Calculated properties

Cu_3 cluster on the clean MgO(100) surface, non-reacted adsorption configuration / r2SCAN+rVV10 (remark: this method missed its lab check; the flat form isn't level) / energy of the heaped or upright form less the flat-lying form: -0.25 eV